Simulation summary

1. Co2ZrSi2 in I4/mmm, #139, In_Si defect, 1 in 10: optB88-vdW N(E) within ~0.4 eV of E_F 0.624 states/eV per atom
2. BaBiSbB2O7 in R3, #146: GGA-PBEsol conduction-band effective mass 0.60 mₑ